Simulation summary

Crystal & Space group & experiment & Theory & Shear modulus [GPa] & Young's modulus [GPa] & Poisson ratio & Density [g/cm³] & Hydrostatic bulk modulus [GPa] & Universal anisotropy index \\
\hline
Pd3Cu2Au2 & C2/m & - & DFT (r2SCAN) & 43.5 & 120 & 0.38 & 13.5 & 169 & 2.4 \\
Hf$_4$Fe$_4$Si$_7$ & I4/mmm & - & DFT (r2SCAN) & 124 & 298 & 0.21 & 8.98 & 170 & 0.09 \\
MgPd2In4 & R-3m & - & DFT (r2SCAN) & 19.3 & 52.7 & 0.36 & 7.26 & 64.1 & 0.60 \\
Li3Nd3W2O12 & Ia-3d & - & DFT (r2SCAN) & 74.1 & 188 & 0.27 & 6.91 & 135 & 0.01 \\
Sc$_4$AuZnGa$_2$ & R$\bar{3}$m & - & DFT (r2SCAN) & 45.6 & 117 & 0.29 & 6.40 & 91.6 & 1.3 \\
cobalt monoxide & R$\bar{3}$m & CoO (Fm-3m): Young's modulus 170 GPa (before the drop near the Néel temperature), bulk modulus 190.5 GPa (298 K); CoO (cubic, Fm-3m): Poisson's ratio 0.332 (polycrystal, 293 K, isotropic average from single-crystal data), density 6.43 g/cm³; CoO (rock salt, Fm-3m): shear modulus 72.18 GPa (single crystal, 303 K, Hill average from single-crystal constants, ultrasonic pulse) & r2SCAN+U & 79.6 & 210 & 0.32 & 6.43 & 194 & 0.04 \\
Y2GaGe & P21/m & - & DFT (r2SCAN) & 58.7 & 141 & 0.20 & 5.72 & 79.6 & 0.28 \\
Au$_2$PbP$_2$ & Cmcm & - & DFT (r2SCAN) & 31.0 & 83.7 & 0.35 & 10.4 & 88.3 & 2.6 \\
Ta$_2$V$_3$P$_2$ & C2/m & - & DFT (r2SCAN) & 98.5 & 258 & 0.31 & 9.80 & 228 & 1.1 \\
YAuZnGa$_2$ & I$\bar{4}$m2 & - & DFT (r2SCAN) & 39.0 & 103 & 0.33 & 8.73 & 97.5 & 0.23 \\
Hf$_4$Ru$_7$Ge$_6$ & Im$\bar{3}$m & - & DFT (r2SCAN) & 120 & 302 & 0.26 & 11.6 & 210 & 0.01 \\
Ti$_3$Fe$_2$Al$_3$ & P$\bar{6}$2m & - & DFT (r2SCAN) & 74.6 & 183 & 0.23 & 4.65 & 112 & 0.06 \\
MgZrCu$_2$ & Fm$\bar{3}$m & - & DFT (r2SCAN) & 53.5 & 138 & 0.29 & 6.30 & 110 & 0.44 \\
Mn$_{24}$Fe$_5$ & Fmm2 & - & DFT (r2SCAN) & 44.5 & 111 & 0.24 & 6.69 & 71.2 & 1.0 \\
Pt$_2$As$_2$O$_7$ & Fd$\bar{3}$m & - & DFT (r2SCAN) & 101 & 261 & 0.29 & 8.67 & 208 & 0.00 \\
Zn2Ga5Al2 & P-1 & - & DFT (r2SCAN) & 11.4 & 32.3 & 0.42 & 5.64 & 61.0 & 4.5 \\